GGA-PBE gives a (11-20)-oriented surface of kotulskite (PdTe) (4.2 Å thick film) a density of states N(E) averaged over approximately EF ± 0.2 eV of 1.184 states/eV per atom.